Computed values

Compound & Space group & Case & Method & E$_{ord}$ (MLIP energies, cells relaxed with the MLIP and not DFT) [meV atom⁻¹] \\
\hline
cubic Cu$_{3}$VSe$_{4}$ & P$\bar{4}$3m, no. 215 & pair: Cu V & a learned potential, in random cells that it relaxed and DFT didn't & 195 \\